{"compound": "Pt₅Ta", "space_group": "#65", "system": "at 4 GPa", "method": "PBEsol", "mean atomic volume [Å³/atom]": 15.1}
{"compound": "GaNb", "space_group": "#65", "method": "PET-MAD-S 1.6 (machine-learned potential)", "remark": "doubtful: it relaxed to a cell whose proportions differ from the given one's by over 8%; without LO-TO splitting", "highest-frequency Γ mode without LO–TO splitting [cm^-1]": 249}
{"compound": "HfCuGa5", "space_group": "P4/mmm", "method": "PET-OMat-S (machine-learned potential)", "stiffness matrix element C44 [GPa]": 32.76, "Poisson's ratio (Voigt–Reuss–Hill average)": 0.349, "polycrystalline longitudinal sound velocity [km/s]": 3.870, "transverse acoustic velocity vT in polycrystalline form [km/s]": 1.864, "Debye temperature (elastic) [K]": 242.0}
{"compound": "Ga₂ScLa", "space_group": "#123", "system": "+1% uniaxial strain along [001], other dimensions held", "method": "mBEEF", "mean density of states in a window of roughly ±0.2 eV centred on EF [states/eV per atom]": 0.583, "⟨vF⟩ [10⁵ m/s]": 4.020, "E(ε) − E(0) [meV/atom]": 4.427, "applied uniaxial stress (σ > 0 for tension) [GPa]": 1.505}
{"compound": "AlCdSbTe", "space_group": "#160", "method": "PET-OMAD-S (machine-learned potential)", "κl,avg (300 K) [W/(m K)]": 7.459, "κL (⊥ c, 300 K) [W/(m K)]": 7.957, "lattice contribution to the c-axis thermal conductivity at 300 K [W/(m K)]": 6.463, "isotropic average of the lattice thermal conductivity tensor at 300 K in the absence of isotopic disorder [W/(m K)]": 7.601}
{"compound": "Ba3SrNb2O9", "space_group": "P-3m1", "method": "M08-SO", "computed E_gap [eV]": 7.44}
{"compound": "Sc2O2Se", "space_group": "P-3m1", "system": "-3% uniaxial strain along [0001]", "method": "r2SCAN", "mean atomic volume [Å³/atom]": 14.2}
{"compound": "CdCu₂SiSSe₃", "space_group": "#8", "system": "+0.8% uniaxial strain along [100]", "method": "TM", "applied uniaxial stress (σ > 0 for tension) [GPa]": 0.475}
{"compound": "ordered In₀.₂₅Al₀.₇₅Sb₀.₂₅As₀.₇₅", "space_group": "#156", "method": "r2SCAN", "lowest Γ-point phonon frequency excluding acoustic modes (imaginary reported as negative) [cm^-1]": 40.60}
{"compound": "ScBS3", "space_group": "R-3c", "method": "PET-MAD-S 1.6 (machine-learned potential)", "Voigt–Reuss–Hill shear modulus [GPa]": 36.49, "Young's modulus (Voigt–Reuss–Hill average) [GPa]": 94.59, "stiffness matrix element C11 [GPa]": 148.3, "stiffness matrix element C12 [GPa]": 63.09, "stiffness matrix element C13 [GPa]": 50.41, "stiffness matrix element C33 [GPa]": 94.04}
{"compound": "Pt₄Cu", "space_group": "#87", "system": "+1.6% biaxial strain in the (001) plane", "method": "r2SCAN", "a-axis length [Å]": 6.230, "cell length c [Å]": 3.795, "calculated density [g/cm^3]": 19.03, "mean distance to the closest neighbouring atom [Å]": 2.697, "minimum distance from Cu to its nearest neighbors [Å]": 2.739, "longest center-to-vertex distance in the Cu coordination polyhedron [Å]": 2.759}
{"compound": "ordered In₀.₅Al₀.₅O", "space_group": "#33", "method": "PBEsol", "computed direct gap Eg,dir [eV]": 2.190}
{"compound": "COTe", "space_group": "#160", "method": "HSE06+D3", "remark": "without LO-TO splitting", "highest-frequency Γ mode without LO–TO splitting [cm^-1]": 2035}
{"compound": "SnLi₂Na₂O₄", "space_group": "#12", "method": "MACE-MPA-0 (machine-learned potential)", "Voigt–Reuss–Hill shear modulus [GPa]": 38.10, "Young's modulus (Voigt–Reuss–Hill average) [GPa]": 94.62, "Poisson's ratio (Voigt–Reuss–Hill average)": 0.242, "polycrystalline longitudinal sound velocity [km/s]": 5.587, "transverse acoustic velocity vT in polycrystalline form [km/s]": 3.260, "Debye temperature (elastic) [K]": 464.1}
{"compound": "AlCa₃O", "space_group": "#221", "system": "+0.5% uniaxial strain along [110]", "method": "SOGGA", "mean density of states in a window of roughly ±0.2 eV centred on EF [states/eV per atom]": 0.699}
{"compound": "Sn₅CoLa", "space_group": "#123", "method": "LDA", "lowest Γ-point phonon frequency excluding acoustic modes (imaginary reported as negative) [cm^-1]": 12.49}